{"formula": "KYCdCl6", "sg": "P-31c", "xc": "r2SCAN+rVV10", "cell volume per atom [Å^3/atom]": 30}